Simulation summary

r²SCAN+rVV10 run on antipolar orthorhombic (Pbca) HfO2 with In on 6.25% of the cation sites and Nb on 6.25% of the cation sites, stress-free, one quasi-random Hf28In2Nb2O64 cell (remark: not checked against measurements) finished: min(apc, bpc, cpc) = 4.988 angstrom, intermediate-length cell edge in the pseudocubic setting = 5.048 angstrom, maximum pseudocubic lattice parameter = 5.216 angstrom
DFT-PBEsol run on antipolar orthorhombic (Pbca) HfO2 with Y on 6.25% of the cation sites, Sc on 6.25% of the cation sites and compensating vacancies on 3.12% of the O sites, stress-free, one quasi-random Hf28Y2Sc2O62 cell (remark: not checked against measurements) finished: min(apc, bpc, cpc) = 5.021 angstrom, intermediate-length cell edge in the pseudocubic setting = 5.089 angstrom, maximum pseudocubic lattice parameter = 5.218 angstrom
DFT (LDA) run on Te-doped antipolar orthorhombic Pbca ZrO2 with 6.25% of the cation sites occupied by Te, stress-free, one quasi-random Zr30Te2O64 cell (remark: not checked against measurements) finished: min(apc, bpc, cpc) = 5.004 angstrom, intermediate-length cell edge in the pseudocubic setting = 5.051 angstrom, maximum pseudocubic lattice parameter = 5.224 angstrom
DFT-r2SCAN run on Ti-doped antipolar orthorhombic Pbca HfO2 with 18.8% of the cation sites occupied by Ti, stress-free, one quasi-random Hf26Ti6O64 cell (remark: not checked against measurements) finished: min(apc, bpc, cpc) = 4.949 angstrom, intermediate-length cell edge in the pseudocubic setting = 5.018 angstrom, maximum pseudocubic lattice parameter = 5.181 angstrom
DFT (LDA) run on monoclinic (P21/c) Hf0.75Zr0.25O2 with uncompensated vacancies on 6.25% of the O sites, stress-free, one quasi-random Hf24Zr8O60 cell (remark: not checked against measurements) finished: min(apc, bpc, cpc) = 5.035 angstrom, intermediate-length cell edge in the pseudocubic setting = 5.159 angstrom, maximum pseudocubic lattice parameter = 5.174 angstrom
DFT-r2SCAN run on P21/c-phase HfO2 doped with tin (6.25% of cations) and containing uncompensated oxygen vacancies (3.12% of oxygen sites), stress-free, one quasi-random Hf30Sn2O62 cell (remark: not checked against measurements) finished: min(apc, bpc, cpc) = 5.093 angstrom, intermediate-length cell edge in the pseudocubic setting = 5.175 angstrom, maximum pseudocubic lattice parameter = 5.303 angstrom
DFT-HSE06 run on P42/nmc tetragonal HfO2, Al on 18.8% of cation sites, compensating O vacancies on 4.69% of O sites, stress-free, one quasi-random Hf26Al6O61 cell (remark: not checked against measurements; the tetragonal cell is distorted, and is tetragonal only on average) finished: min(apc, bpc, cpc) = 4.990 angstrom, intermediate-length cell edge in the pseudocubic setting = 5.053 angstrom, maximum pseudocubic lattice parameter = 5.159 angstrom
DFT-r2SCAN run on ZrO2 + 6.25 at.% Al (cation basis), orthorhombic Pbca, antipolar, with 1.56% of O sites empty to balance the dopant charge, clamped to the polar phase's (001) plane at -2% biaxial strain, in its own lowest orientation, one quasi-random Zr30Al2O63 cell (remark: not checked against measurements) finished: min(apc, bpc, cpc) = 4.953 angstrom, intermediate-length cell edge in the pseudocubic setting = 5.171 angstrom, maximum pseudocubic lattice parameter = 5.247 angstrom
DFT (LDA) run on antipolar o-phase of HfO2 with space group P 2_1/b 2_1/c 2_1/a (Pbca), clamped to the polar phase's (111) plane at +3% biaxial strain, in its own lowest orientation (remark: not checked against measurements) finished: min(apc, bpc, cpc) = 5.027 angstrom, intermediate-length cell edge in the pseudocubic setting = 5.055 angstrom, maximum pseudocubic lattice parameter = 5.240 angstrom
DFT-PBEsol run on P42/nmc tetragonal ZrO2, Ni on 3.12% of cation sites, compensating O vacancies on 1.56% of O sites, stress-free, one quasi-random Zr31NiO63 cell (remark: not checked against measurements) finished: min(apc, bpc, cpc) = 5.065 angstrom, intermediate-length cell edge in the pseudocubic setting = 5.065 angstrom, maximum pseudocubic lattice parameter = 5.161 angstrom
r²SCAN+rVV10 run on antipolar orthorhombic (Pbca) HfO2 with C on 3.12% of the cation sites, stress-free, one quasi-random Hf31CO64 cell (remark: not checked against measurements) finished: min(apc, bpc, cpc) = 5.000 angstrom, intermediate-length cell edge in the pseudocubic setting = 5.053 angstrom, maximum pseudocubic lattice parameter = 5.217 angstrom
DFT-r2SCAN run on scandium-doped monoclinic Hf0.5Zr0.5O2, S.G. P21/c, 6.25% cation-site doping, O-site vacancies 1.56% compensating and 1.56% uncompensated, stress-free, one quasi-random Hf15Zr15Sc2O62 cell (remark: not checked against measurements) finished: min(apc, bpc, cpc) = 5.139 angstrom, intermediate-length cell edge in the pseudocubic setting = 5.190 angstrom, maximum pseudocubic lattice parameter = 5.310 angstrom
r²SCAN+rVV10 run on (Y, Nb) co-doped monoclinic HfO2 (P21/c) with 6.25% Y and 6.25% Nb on the cation sites, stress-free, one quasi-random Hf28Y2Nb2O64 cell (remark: not checked against measurements) finished: min(apc, bpc, cpc) = 5.100 angstrom, intermediate-length cell edge in the pseudocubic setting = 5.196 angstrom, maximum pseudocubic lattice parameter = 5.266 angstrom
DFT-PBEsol run on tetragonal P42/nmc HfO2 with Gd substituting 6.25% of the cation sites and F substituting 3.12% of the anion sites, stress-free, one quasi-random Hf30Gd2O62F2 cell (remark: not checked against measurements; the tetragonal cell is distorted, and is tetragonal only on average) finished: min(apc, bpc, cpc) = 5.080 angstrom, intermediate-length cell edge in the pseudocubic setting = 5.092 angstrom, maximum pseudocubic lattice parameter = 5.186 angstrom
DFT-PBEsol run on tetragonal Hf0.5Zr0.5O2:Ce (P42/nmc, Ce at 6.25% of cations), clamped to the polar phase's (111) plane at +3% biaxial strain, in its own lowest orientation, one quasi-random Hf15Zr15Ce2O64 cell (remark: not checked against measurements; the tetragonal cell is distorted, and is tetragonal only on average) finished: min(apc, bpc, cpc) = 5.116 angstrom, intermediate-length cell edge in the pseudocubic setting = 5.149 angstrom, maximum pseudocubic lattice parameter = 5.253 angstrom
DFT-r2SCAN run on P42/nmc tetragonal ZrO2, Ca on 3.12% of cation sites, compensating O vacancies on 1.56% of O sites, clamped to the polar phase's (111) plane at +2% biaxial strain, in its own lowest orientation, one quasi-random Zr31CaO63 cell (remark: not checked against measurements; the tetragonal cell is distorted, and is tetragonal only on average) finished: min(apc, bpc, cpc) = 5.137 angstrom, intermediate-length cell edge in the pseudocubic setting = 5.140 angstrom, maximum pseudocubic lattice parameter = 5.258 angstrom
r²SCAN+rVV10 run on antipolar orthorhombic (Pbca) HfO2 with Y on 3.12% of the cation sites and Nb on 3.12% of the cation sites, stress-free, one quasi-random Hf30YNbO64 cell (remark: not checked against measurements) finished: min(apc, bpc, cpc) = 4.997 angstrom, intermediate-length cell edge in the pseudocubic setting = 5.054 angstrom, maximum pseudocubic lattice parameter = 5.223 angstrom
DFT-r2SCAN run on (Y, Nb) co-doped monoclinic ZrO2 (P21/c) with 6.25% Y and 6.25% Nb on the cation sites, clamped to the polar phase's (001) plane at +2% biaxial strain, in its own lowest orientation, one quasi-random Zr28Y2Nb2O64 cell (remark: not checked against measurements) finished: min(apc, bpc, cpc) = 5.171 angstrom, intermediate-length cell edge in the pseudocubic setting = 5.182 angstrom, maximum pseudocubic lattice parameter = 5.398 angstrom
DFT (LDA) run on tetragonal Hf0.5Zr0.5O2:Sn (P42/nmc, Sn at 12.5% of cations), stress-free, one quasi-random Hf14Zr14Sn4O64 cell (remark: not checked against measurements) finished: min(apc, bpc, cpc) = 5.024 angstrom, intermediate-length cell edge in the pseudocubic setting = 5.027 angstrom, maximum pseudocubic lattice parameter = 5.151 angstrom
r²SCAN+rVV10 run on Hf0.5Zr0.5O2:Lu (6.25 cat%) in the monoclinic P21/c phase with compensating V_O on 1.56% of sites, clamped to the polar phase's (111) plane at 0% biaxial strain, in its own lowest orientation, one quasi-random Hf15Zr15Lu2O63 cell (remark: not checked against measurements; the monoclinic phase is strongly distorted) finished: min(apc, bpc, cpc) = 5.086 angstrom, intermediate-length cell edge in the pseudocubic setting = 5.189 angstrom, maximum pseudocubic lattice parameter = 5.384 angstrom
DFT-PBEsol run on P42/nmc tetragonal HfO2, Sr on 3.12% of cation sites, compensating O vacancies on 1.56% of O sites, clamped to the polar phase's (111) plane at +3% biaxial strain, in its own lowest orientation, one quasi-random Hf31SrO63 cell (remark: not checked against measurements; the tetragonal cell is distorted, and is tetragonal only on average) finished: min(apc, bpc, cpc) = 5.127 angstrom, intermediate-length cell edge in the pseudocubic setting = 5.139 angstrom, maximum pseudocubic lattice parameter = 5.202 angstrom
DFT (LDA) run on Hf0.5Zr0.5O2:Ca (3.12 cat%) in the monoclinic P21/c phase with compensating V_O on 1.56% of sites, clamped to the polar phase's (001) plane at -1% biaxial strain, in its own lowest orientation, one quasi-random Zr16Hf15CaO63 cell (remark: not checked against measurements) finished: min(apc, bpc, cpc) = 4.951 angstrom, intermediate-length cell edge in the pseudocubic setting = 5.147 angstrom, maximum pseudocubic lattice parameter = 5.280 angstrom
r²SCAN+rVV10 run on ZrO2 + 3.12 at.% Sr (cation basis), orthorhombic Pbca, antipolar, with 1.56% of O sites empty to balance the dopant charge, stress-free, one quasi-random Zr31SrO63 cell (remark: not checked against measurements) finished: min(apc, bpc, cpc) = 5.038 angstrom, intermediate-length cell edge in the pseudocubic setting = 5.111 angstrom, maximum pseudocubic lattice parameter = 5.273 angstrom
DFT (LDA) run on nonpolar orthorhombic Pbcn polymorph of HfO2 at cation fractions of 6.25% Y and 6.25% Ta, stress-free, one quasi-random Hf28Y2Ta2O64 cell (remark: not checked against measurements) finished: min(apc, bpc, cpc) = 4.901 angstrom, intermediate-length cell edge in the pseudocubic setting = 5.149 angstrom, maximum pseudocubic lattice parameter = 5.638 angstrom
DFT-HSE06 run on Y,Gd-codoped t-ZrO2 (P42/nmc) with 6.25% Y and 6.25% Gd on the cation sublattice and 3.12% of O sites vacant for charge compensation, stress-free, one quasi-random Zr28Y2Gd2O62 cell (remark: not checked against measurements; the tetragonal cell is distorted, and is tetragonal only on average) finished: min(apc, bpc, cpc) = 5.129 angstrom, intermediate-length cell edge in the pseudocubic setting = 5.134 angstrom, maximum pseudocubic lattice parameter = 5.161 angstrom
r²SCAN+rVV10 run on Hf0.5Zr0.5O2 + 6.25 at.% Gd (cation basis), orthorhombic Pbca, antipolar, with 1.56% of O sites empty to balance the dopant charge, stress-free, one quasi-random Hf15Zr15Gd2O63 cell (remark: not checked against measurements) finished: min(apc, bpc, cpc) = 5.032 angstrom, intermediate-length cell edge in the pseudocubic setting = 5.097 angstrom, maximum pseudocubic lattice parameter = 5.258 angstrom
DFT (LDA) run on tetragonal (P42/nmc) ZrO2 with La on 6.25% of the cation sites and compensating vacancies on 1.56% of the O sites, with the dopants filling adjacent cation planes in turn, normal to the polar phase's c axis, stress-free, Zr30La2O63 cell (remark: not checked against measurements) finished: min(apc, bpc, cpc) = 5.068 angstrom, intermediate-length cell edge in the pseudocubic setting = 5.078 angstrom, maximum pseudocubic lattice parameter = 5.111 angstrom
DFT-PBEsol run on monoclinic (P21/c) ZrO2 with Y on 6.25% of the cation sites, Ti on 3.12% of the cation sites and compensating vacancies on 1.56% of the O sites, stress-free, one quasi-random Zr29Y2TiO63 cell (remark: not checked against measurements) finished: min(apc, bpc, cpc) = 5.153 angstrom, intermediate-length cell edge in the pseudocubic setting = 5.211 angstrom, maximum pseudocubic lattice parameter = 5.301 angstrom
r²SCAN+rVV10 run on antipolar orthorhombic (Pbca) ZrO2, clamped to the polar phase's (001) plane at -2% biaxial strain, in its own lowest orientation (remark: not checked against measurements) finished: min(apc, bpc, cpc) = 4.960 angstrom, intermediate-length cell edge in the pseudocubic setting = 5.165 angstrom, maximum pseudocubic lattice parameter = 5.265 angstrom
DFT (LDA) run on P21/c-phase HfO2 with 3.12% of cation sites Al, 3.12% of cation sites Sc and 1.56% of O sites vacant to compensate charge, stress-free, one quasi-random Hf30AlScO63 cell (remark: not checked against measurements) finished: min(apc, bpc, cpc) = 5.050 angstrom, intermediate-length cell edge in the pseudocubic setting = 5.126 angstrom, maximum pseudocubic lattice parameter = 5.201 angstrom
r²SCAN+rVV10 run on antipolar orthorhombic (Pbca) ZrO2 with Y on 3.12% of the cation sites, Sc on 3.12% of the cation sites and compensating vacancies on 1.56% of the O sites, stress-free, one quasi-random Zr30YScO63 cell (remark: not checked against measurements) finished: min(apc, bpc, cpc) = 5.043 angstrom, intermediate-length cell edge in the pseudocubic setting = 5.104 angstrom, maximum pseudocubic lattice parameter = 5.262 angstrom
DFT (LDA) run on antipolar orthorhombic (Pbca) HfO2 with Al on 12.5% of the cation sites and compensating vacancies on 3.12% of the O sites, with the dopants filling adjacent cation planes in turn, normal to the polar phase's c axis, stress-free, Hf28Al4O62 cell (remark: not checked against measurements) finished: min(apc, bpc, cpc) = 4.918 angstrom, intermediate-length cell edge in the pseudocubic setting = 4.957 angstrom, maximum pseudocubic lattice parameter = 5.127 angstrom